First-principles data

According to r²SCAN, Au₂Pd₃La (P6/mmm) (remark: metallic, and in good metals electrons carry most of the heat) has a K/G of 2.70, a longitudinal wave velocity of 4.06 km s⁻¹, a sound velocity vT (shear mode) of 2.02 km s⁻¹, a mean sound speed of 2.27 km s⁻¹, a T_Debye of 251 K and a lower limit of lattice thermal conductivity of 0.62 W m⁻¹ K⁻¹.
According to r²SCAN, AlNbSc₂B₈ (P6/mmm) (remark: metallic, and in good metals electrons carry most of the heat) has a K/G of 1.36, a longitudinal wave velocity of 9.94 km s⁻¹, a sound velocity vT (shear mode) of 6.06 km s⁻¹, a mean sound speed of 6.69 km s⁻¹, a T_Debye of 946 K and a lower limit of lattice thermal conductivity of 2.8 W m⁻¹ K⁻¹.
According to r²SCAN, CaTi5O11 (Pnma) has a K/G of 2.41, a longitudinal wave velocity of 8.58 km s⁻¹, a sound velocity vT (shear mode) of 4.43 km s⁻¹, a mean sound speed of 4.96 km s⁻¹, a T_Debye of 648 K and a lower limit of lattice thermal conductivity of 1.9 W m⁻¹ K⁻¹.
According to r²SCAN, Al₂Y₄O₉ (P2₁/c) has a K/G of 1.76, a longitudinal wave velocity of 7.08 km s⁻¹, a sound velocity vT (shear mode) of 4.02 km s⁻¹, a mean sound speed of 4.47 km s⁻¹, a T_Debye of 559 K and a lower limit of lattice thermal conductivity of 1.5 W m⁻¹ K⁻¹.
According to r²SCAN, Na3AlP2 (Ibam) has a K/G of 1.66, a longitudinal wave velocity of 5.22 km s⁻¹, a sound velocity vT (shear mode) of 3.02 km s⁻¹, a mean sound speed of 3.35 km s⁻¹, a T_Debye of 355 K and a lower limit of lattice thermal conductivity of 0.79 W m⁻¹ K⁻¹.
According to r²SCAN, Y₂CSe (R3̄m) has a K/G of 1.41, a longitudinal wave velocity of 6.03 km s⁻¹, a sound velocity vT (shear mode) of 3.64 km s⁻¹, a mean sound speed of 4.03 km s⁻¹, a T_Debye of 440 K and a lower limit of lattice thermal conductivity of 1.0 W m⁻¹ K⁻¹.
At the r²SCAN level, Zn₃Au₅Ca₄ (Pm) (remark: metallic, and in good metals electrons carry most of the heat) shows a K/G of 3.57, a longitudinal wave velocity of 3.31 km s⁻¹, a sound velocity vT (shear mode) of 1.49 km s⁻¹, a mean sound speed of 1.68 km s⁻¹, a T_Debye of 180 K and a lower limit of lattice thermal conductivity of 0.45 W m⁻¹ K⁻¹.
At the r²SCAN level, SrAgScS3 (P21/m) shows a K/G of 2.00, a longitudinal wave velocity of 4.77 km s⁻¹, a sound velocity vT (shear mode) of 2.61 km s⁻¹, a mean sound speed of 2.91 km s⁻¹, a T_Debye of 310 K and a lower limit of lattice thermal conductivity of 0.71 W m⁻¹ K⁻¹.
According to r²SCAN, Heusler InMnAu₂ (remark: metallic, and in good metals electrons carry most of the heat) has a K/G of 6.94, a longitudinal wave velocity of 3.22 km s⁻¹, a sound velocity vT (shear mode) of 1.12 km s⁻¹, a mean sound speed of 1.27 km s⁻¹, a T_Debye of 144 K and a lower limit of lattice thermal conductivity of 0.44 W m⁻¹ K⁻¹.
According to r²SCAN, Sc3RhAl2 (P4/mmm) (remark: metallic, and in good metals electrons carry most of the heat) has a K/G of 2.31, a longitudinal wave velocity of 5.91 km s⁻¹, a sound velocity vT (shear mode) of 3.10 km s⁻¹, a mean sound speed of 3.46 km s⁻¹, a T_Debye of 391 K and a lower limit of lattice thermal conductivity of 0.97 W m⁻¹ K⁻¹.
At the r²SCAN level, LaAuAl4 (Cmcm) (remark: metallic, and in good metals electrons carry most of the heat) shows a K/G of 1.57, a longitudinal wave velocity of 5.10 km s⁻¹, a sound velocity vT (shear mode) of 2.99 km s⁻¹, a mean sound speed of 3.32 km s⁻¹, a T_Debye of 364 K and a lower limit of lattice thermal conductivity of 0.84 W m⁻¹ K⁻¹.
According to r²SCAN, Heusler MnRh₂Ge (remark: metallic, and in good metals electrons carry most of the heat) has a K/G of 3.19, a longitudinal wave velocity of 5.42 km s⁻¹, a sound velocity vT (shear mode) of 2.55 km s⁻¹, a mean sound speed of 2.87 km s⁻¹, a T_Debye of 357 K and a lower limit of lattice thermal conductivity of 1.0 W m⁻¹ K⁻¹.